Calculated properties

Formula, Case, Method, Remark, Core-level Ga 2p binding-energy shift (relative to its element's mean in the defect-free film) [eV]
glassy InGaZnO4, "Ga atom (neighbours O at 1.80, 1.86 and 1.87 Å; H at 1.60 Å; nearest metal In at 2.95 Å; 1.6 Å from the defect) at interstitial H (charge -1; as H on metal; nearest metals Ga at 1.6 Å, Zn at 1.8 Å, Zn at 2.9 Å, Zn at 3.2 Å and Zn at 3.3 Å)", LAK ΔSCF on r²SCAN geometries, "not checked against measurements; a learned potential made the glass; the structure isn't a minimum in HSE06; usually not the lowest form at this charge; without the cell's charged background, about 0.2 eV higher per unit of positive charge", -0.05
amorphous 1:3:2 indium-gallium-zinc oxide, "Ga atom (with a share of the trapped electrons; neighbours O at 1.87, 1.89 and 1.94 Å; nearest metal Ga at 2.48 Å; 1.52 Å from the defect) at an O vacancy holding one H (charge -1; as H on metal; the missing O was bonded to 1 In and 2 Ga; nearest metals Ga at 1.5 Å, Ga at 1.7 Å, In at 2.7 Å, Zn at 3.1 Å and In at 3.5 Å)", r²SCAN ΔSCF, "not checked against measurements; a learned potential made the glass; metals trap two of the electrons, and in HSE06 such forms are almost never as stable as charge +1; without the cell's charged background, about 0.2 eV higher per unit of positive charge", -0.41
glassy Ga2O3, "Ga atom (with a share of the trapped electrons; neighbours O at 1.87, 1.96 and 2.02 Å; nearest metal Ga at 2.63 Å; 1.26 Å from the defect) at an O vacancy (charge 0; the missing O was bonded to 2 Ga; nearest metals Ga at 1.3 Å, Ga at 1.6 Å, Ga at 3.0 Å, Ga at 3.5 Å and Ga at 3.7 Å)", LAK ΔSCF on r²SCAN geometries, not checked against measurements; a learned potential made the glass; includes a lasting rearrangement of the glass, 0.09